{"compound": "GdLaON", "space_group": "P2/m", "method": "HSE", "remark": "doubtful: the cell and its end members may not have kept one structure", "energy of mixing from GdLaO2 and GdLaN2 in the R-3m structure [meV/atom]": -57.43}